Computed values

r²SCAN+rVV10 run on WCl5 on the bare ruthenium (0001) surface, coverage 0.99 per nm², intact (remark: at best metastable, as a reacted form is lower in r2SCAN+rVV10) finished: net Bader charge on the adsorbate = -0.91 e, work function change on adsorption = 0.40 eV, magnitude of the adsorbate's Hirshfeld spin moment = 0.98 μB
r²SCAN + T-matrix and Boltzmann transport run on rutile GeO2 in P42/mnm, N on O's site, charge -1, no free-carrier scattering, 1e20 defects/cm³, 300 K, relaxation-time approximation (remark: this method missed its lab check on dopants that give free carriers; the defect's scattering is probably a little low) finished: phonon frequency (below which 50% of the heat is carried) = 4.0 THz, phonon mean free path (below which 50% of the heat is carried) = 74 nm
LAK on r²SCAN geometries run on In-Ga-Zn oxide (amorphous, 5:1:6 metal atomic ratio), Zn atom (neighbours O at 1.94, 1.97 and 2.07 Å; H at 1.67 Å; nearest metal Zn at 2.65 Å; 1.67 Å from the defect) at interstitial H (charge 0; as H on metal; nearest metals Zn at 1.7 Å, Zn at 1.7 Å, In at 3.0 Å, Ga at 3.3 Å and Zn at 3.7 Å) (remark: a learned potential made the glass; the structure isn't a minimum in HSE06; the isotropic part lacks core polarization; this form is never the stable one in HSE06) finished: isotropic ⁶⁷Zn hyperfine coupling = 4.5 MHz, principal ⁶⁷Zn hyperfine value (smallest in size) = 2.9 MHz, principal ⁶⁷Zn hyperfine value (middle in size) = -10.3 MHz, principal ⁶⁷Zn hyperfine value (largest in size) = 21.1 MHz
r2SCAN run on reduced-density amorphous InGaZnO4 (ρ = 5.24 g cm⁻³), O atom (neighbours Ga at 1.75 Å (which has 4 O), Zn at 1.90 Å (4 O), In at 2.16 Å (4 O); 3.3 Å from the defect) at an O vacancy holding one H (charge -1; as H on metal; the missing O was bonded to 2 In and 2 Zn; nearest metals In at 1.7 Å, Zn at 1.8 Å, In at 2.1 Å, Zn at 2.3 Å and Ga at 3.4 Å) (remark: such values missed their lab check; a learned potential made the glass; it may ionize in a larger cell; metals trap two of the electrons, and in HSE06 such forms are almost never as stable as charge +1) finished: quadrupole coupling C_Q of ¹⁷O = 4.68 MHz, field-gradient asymmetry η = 0.59
RPBE run on VSi2 in P6_222, hexagonal, H substituting for Si in an off-center position (remark: not checked against measurements) finished: formation energy relative to that of H's most stable site (extreme V-rich limit, where a native defect costs no energy) = 0.42 eV, formation energy relative to that of H's most stable site (extreme Si-rich limit, where a native defect costs no energy) = 2.48 eV, formation energy relative to that of H's most stable site (chemical potentials midway between their two extremes) = 1.23 eV
r²SCAN ΔSCF on r²SCAN+rVV10 geometries run on bare NiAl(110), Cl atom (bonded to Ga) of intact adsorbed GaCl3, coverage 1.08 per nm² (remark: its lab check passed, but had no case like this; at best metastable, as a reacted form is lower) finished: core-level Cl 2p3/2 binding energy (from the Fermi level, calibrated to one measured line) = 198.26 eV
ωB97M-V/SMD//B3LYP-D4 with 12 explicit outer waters run on reaction [Zr(OH)2(H2O)6]²⁺ + H4SiO4 ⇌ [Zr(H3SiO4)(OH)(H2O)6]²⁺ + H2O in aqueous solution, ligand, in any protonation state: silicate (remark: not checked against measurements, and ωB97M-V/SMD's mean absolute error on binding constants is 1.8 log units) finished: log10 of the equilibrium constant at 25 °C = 3.5, standard Gibbs energy of reaction at 25 °C = -19.8 kJ/mol
B2GP-PLYP-D3(BJ)//ωB97X-D3(BJ) run on the gas-phase dissociative ionization e⁻ + WF5(NHMe) → WF4(NHMe)⁺ + F + 2 e⁻ (remark: not checked against measurements) finished: thermochemical threshold energy at 0 K = 12.58 eV